We ran r2SCAN0 on NaHgBiBr3Cl3 (P1) and found that its theoretical minimum vertical band gap is 5.149 eV.
When Al4N3P (P3m1, #156) (at 3 GPa) is calculated with LDA, the mean atomic volume is 12 A^3/atom.
When Mo2InC (R3m, #160) is calculated with AM05, the formation energy from the elements is -0.1 eV/atom.
When In3GaSe6 (R3, #146) is calculated with HSE06, the DOS near EF (about ±0.2 eV) is 0.086 states/eV per atom.
When W3Ge (P4/mmm, #123) is calculated with HSE06, the mean atomic volume is 15 A^3/atom.
We ran LAK on C15 TaV2 (Fd-3m) and found that its DOS near EF (about ±0.2 eV) is 1.659 states/eV per atom.
We ran PBEsol on LaCuPb (P63mc) (remark: without LO-TO splitting) and found that its highest Γ-point phonon frequency is 153 cm^-1.
When CaMn2P2 (P-3m1, #164) is calculated with PBEsol, the mean atomic volume is 16 A^3/atom.